Computed values

formula  symmetry  theory  remark  highest zone-center phonon [cm-1]
tetragonal Hf1 O4 Zr1  I-4m2  PBEsol  without LO-TO splitting  637